HfCp(NMe2)3 adsorbed on β-Si3N4(0001) with 6.0 F and 6.0 NH per nm² (molecular adsorbate, areal density 0.67 nm⁻²) was studied in r2SCAN+rVV10, where its shortest nonbonded Hf···F distance between adsorbate Hf and surface F equals 3.67 Å, its largest Hf-C bond length change upon adsorption equals -0.036 Å and its largest C-N bond length change upon adsorption equals -0.012 Å.